At the DFT-HSE06 level, a F_Te center in ordered CdTe0.75S0.25 in No. 31 (Wyck. 2a, frac. coords. 0 0.16 0.62) shows a (-1/+1) transition level above the valence band of 1.46 eV and a (-1/+1) transition level below the conduction band of 0.18 eV.

At the DFT-r2SCAN level, Co2LaAs2 (103) in No. 139 (top layer Co, then As) shows a half the trace of the surface stress tensor (tensile positive) of 0.6 N/m.

According to r²SCAN+U, Co2Y5O12 (010) in No. 1 (top layer 2 Y, then 4 O) has a specific surface energy of 1.64 J/m2.

At the DFT-r2SCAN level, Rh3Se8 (11-20) in No. 148 (top layer RhSe2, then Se) shows a WF of 5.07 eV.

At the DFT-r2SCAN level, V2Ca2BaO8 (01-15) in No. 148 (top layer O, then O and O, from the bulk band edges) shows a valence band maximum below the vacuum level of 7.48 eV.

At the DFT-r2SCAN level, Fe2SrOS2 (031) in No. 59 (top layer half a plane of O, then 2 S) shows a specific surface energy of 0.65 J/m2.

According to r²SCAN+rVV10, the (10-12) surface of EuAuSb in P63/mmc (ending in AuSb over 2 Eu) has a half the trace of the surface stress tensor (tensile positive) of 0.8 N/m.

At the DFT-HSE06 level, the H_i–V_O pair in cubic Y2O3 in No. 206 (remark: the atom fills the vacancy) shows a metastable (+1/+2) double donor level above the valence band of 1.10 eV, a metastable (+1/+2) double donor level below the conduction band of 4.56 eV, a metastable (0/+1) donor level above the valence band of 4.93 eV, a metastable (0/+1) donor level below the conduction band of 0.72 eV, a metastable (-1/0) acceptor level above the valence band of 4.82 eV and a metastable (-1/0) acceptor level below the conduction band of 0.84 eV.

According to r²SCAN with HSE06 band edges, a V_As center in SrZn2As2O8 in No. 14 (4e site at (0.45, 0.7, 0.06), most favorable growth conditions for the defect) has a formation energy for EF in the middle of the band gap of 6.25 eV.

At the DFT-r2SCAN level, kravtsovite (Ag2PdS) shows an atomic volume of 17.4 Å3/atom.

At the r²SCAN with HSE06 band edges level, interstitial Hf in CaHfS3 in Pnma (remark: further charges may be stable) shows a ZPL position for hole capture by a center of charge +3 of 1.57 eV, a Franck–Condon relaxation energy on hole trapping by the +3 charge state of 0.50 eV, an average phonon energy for hole capture in charge state +3 of 30 meV, a S (Huang–Rhys, lower bound) for h⁺ capture at q = +3 of 16.8, a classical energy barrier for hole capture by multiphonon emission at charge +3 of 0.57 eV and a vertical emission energy for radiative hole capture by the +3 state of 1.07 eV.

At the r²SCAN+rVV10 with HSE06 band edges level, a La_Sr center in ordered Sr0.5Ca0.5Se in No. 129 (in the growth limit that most favours this defect) (remark: further charges may be stable) shows an energy of formation for net charge +1 with the electron chemical potential at the VBM of -2.31 eV.